Simulation summary

harmonic transition-state theory on RPBE//rev-vdW-DF2 run on MoOF* dissociation to MoO* + F* at the (111) surface of molybdenum finished: log10 of the forward rate constant in s⁻¹ (200 °C) = 11.4, log10 of the forward rate constant in s⁻¹ (300 °C) = 11.7, log10 of the forward rate constant in s⁻¹ (400 °C) = 11.9, log10 of the backward rate constant in s⁻¹ (300 °C, per site at unit coverages) = 10.8
harmonic transition-state theory on RPBE//rev-vdW-DF2 run on dissociation step *CHCCHCO → *CHCCH + *CO on the (111) facet of Rh finished: log10 of the forward rate constant in s⁻¹ (200 °C) = 8.9, log10 of the forward rate constant in s⁻¹ (300 °C) = 9.8, log10 of the forward rate constant in s⁻¹ (400 °C) = 10.5, log10 of the backward rate constant in s⁻¹ (300 °C, per site at unit coverages) = 0.8, log10 of the reaction probability per collision from the gas (300 °C) = 0.0